DFT results

Task: estimate the GGA-PBEsol result for Sb on the Te site (site 1 of 2) in BaIn2Te4 [Cccm] (1 in 16).
Answer: net spin magnetic moment per cell 1 μ_B and maximum local spin moment 0.345 μ_B

Q: What does r2SCAN+D3(BJ) give for Bi on the Te site (site 1 of 2) in W3S4Te2 [Cm] (1 in 6)?
A: The net spin magnetic moment per cell is 0.995 μ_B and the maximum local spin moment is 0.174 μ_B.